Calculations on the neutral Vac(Ta) defect in Ta2Sn3Se10 (P-1) (supercell size: 30 atoms, reference: pure elements) with vdW-DF-cx (remark: doubtful: it includes the strain energy of another functional's geometry) yield a formation energy E_f of 3.62 eV.